First-principles data

| formula | symmetry | theory | result |
|---|---|---|---|
| Zr10C9(11-1) slab | No. 15 | r2SCAN meta-GGA | E_vac − EF 2.72 eV |
| PrAl3C3 | P-6m2 | r2SCAN meta-GGA | cell volume per atom 13.2 Å3/atom |